DFT results

compound & symmetry & theory & result \\
\hline
Y3Al5S12 & Ia-3d & r2SCAN meta-GGA & average vibrational frequency of the yttrium atoms 130 cm-1; average vibrational frequency of the aluminum atoms 312 cm-1; average vibrational frequency of the sulfur atoms 254 cm-1 \\
ordered Rb0.5Li0.5F & C2/c, no. 15 & r2SCAN meta-GGA & average vibrational frequency of the rubidium atoms 83 cm-1; average vibrational frequency of the lithium atoms 483 cm-1; average vibrational frequency of the fluorine atoms 221 cm-1 \\
GaLa3MnS7 & P63, no. 173 & r2SCAN meta-GGA & average vibrational frequency of the lanthanum atoms 104 cm-1; average vibrational frequency of the manganese atoms 142 cm-1; average vibrational frequency of the gallium atoms 186 cm-1; average vibrational frequency of the sulfur atoms 226 cm-1 \\
F6O4SrZr3 & Fm-3m, no. 225 & r2SCAN meta-GGA & average vibrational frequency of the strontium atoms 110 cm-1; average vibrational frequency of the zirconium atoms 245 cm-1; average vibrational frequency of the oxygen atoms 482 cm-1; average vibrational frequency of the fluorine atoms 297 cm-1 \\
HgO3Zn2 & Fdd2, no. 43 & r2SCAN meta-GGA & average phonon frequency 275 cm-1; Debye temperature from the mean phonon frequency 527 K; widest gap in the phonon density of states 45 cm-1; vibrational energy at 0 K 51.1 meV/atom; constant-volume specific heat capacity at 298 K 0.329 kJ/(kg K) \\
BaN2Zr & P4/nmm, no. 129 & r2SCAN meta-GGA & average vibrational frequency of the barium atoms 89 cm-1; average vibrational frequency of the zirconium atoms 235 cm-1; average vibrational frequency of the nitrogen atoms 417 cm-1 \\
MnO8Sr4Ti & Cmmm, no. 65 & r²SCAN+U & average vibrational frequency of the strontium atoms 146 cm-1; average vibrational frequency of the manganese atoms 343 cm-1; average vibrational frequency of the titanium atoms 320 cm-1; average vibrational frequency of the oxygen atoms 392 cm-1 \\
BeCu2GeTe4 & I-4, no. 82 & r²SCAN+rVV10 & average vibrational frequency of the copper atoms 134 cm-1; average vibrational frequency of the beryllium atoms 427 cm-1; average vibrational frequency of the germanium atoms 179 cm-1; average vibrational frequency of the tellurium atoms 119 cm-1 \\
Ba3P6Si4 & P21/m, no. 11 & r2SCAN meta-GGA & average vibrational frequency of the barium atoms 77 cm-1; average vibrational frequency of the silicon atoms 331 cm-1; average vibrational frequency of the phosphorus atoms 260 cm-1 \\
Cr4GeS8 & F-43m & r2SCAN meta-GGA & average vibrational frequency of the chromium atoms 230 cm-1; average vibrational frequency of the germanium atoms 195 cm-1; average vibrational frequency of the sulfur atoms 269 cm-1 \\
AlGa2MnS6 & C2/c, no. 15 & r2SCAN meta-GGA & average vibrational frequency of the manganese atoms 185 cm-1; average vibrational frequency of the gallium atoms 179 cm-1; average vibrational frequency of the aluminum atoms 266 cm-1; average vibrational frequency of the sulfur atoms 255 cm-1 \\
LaMg2VN4 & Pmn21 & r2SCAN meta-GGA & average vibrational frequency of the lanthanum atoms 123 cm-1; average vibrational frequency of the magnesium atoms 313 cm-1; average vibrational frequency of the vanadium atoms 385 cm-1; average vibrational frequency of the nitrogen atoms 492 cm-1 \\
Ba2CeO6Pt & Fm-3m, no. 225 & r2SCAN meta-GGA & average vibrational frequency of the barium atoms 92 cm-1; average vibrational frequency of the cerium atoms 184 cm-1; average vibrational frequency of the platinum atoms 199 cm-1; average vibrational frequency of the oxygen atoms 379 cm-1 \\
pyrite IrO2 & - & r2SCAN meta-GGA & average phonon frequency 434 cm-1; Debye temperature from the mean phonon frequency 832 K; widest gap in the phonon density of states 110 cm-1; vibrational energy at 0 K 80.7 meV/atom; constant-volume specific heat capacity at 298 K 0.230 kJ/(kg K) \\
V(SO4)2 & C2/m & r²SCAN+U+rVV10 & average vibrational frequency of the vanadium atoms 298 cm-1; average vibrational frequency of the sulfur atoms 645 cm-1; average vibrational frequency of the oxygen atoms 515 cm-1 \\
CuGa5O8 & F-43m, no. 216 & r2SCAN meta-GGA & average vibrational frequency of the copper atoms 124 cm-1; average vibrational frequency of the gallium atoms 231 cm-1; average vibrational frequency of the oxygen atoms 468 cm-1 \\